| formula | space group | system | theory | result |
|---|---|---|---|---|
| MgP2 | Pna21 | neutral P vacancy (site 2 of 2), 48-atom cell | GGA-PBEsol | net spin magnetization integrated over the cell 1 Bohr magnetons; largest local spin magnetic moment μ_spin 0.163 Bohr magnetons |
| InAl4As2Sb3 | Cm | (010) surface, 8.5 Å film | GGA-PBEsol | VBM depth below vacuum 5.01 eV |